First-principles data

With RPBE, we obtain for H at the asymmetric 31° grain boundary (-5 -3 4)/(-3 2 1) in θ-CuAl2 (lowest arrangement found, 3.63 solute atoms per nm²) (remark: not checked against measurements) an average ΔE_seg per solute relative to the lowest-energy bulk site in CuAl2 (negative values favor segregation) of -0.12 eV.